DFT results

TiW6Re3 (space group P4/mmm), wavelength: 633, thickness: 10 by PBEsol -> yellowness b* -2, chroma C* 4, share of sunlight that a flat surface absorbs 35 %, transmittance of daylight through a film 10 nm thick 20 %, width of the hyperbolic range of photon energy 0.00 eV, contrast of the reflectance between polarisations at 633 nm 3 points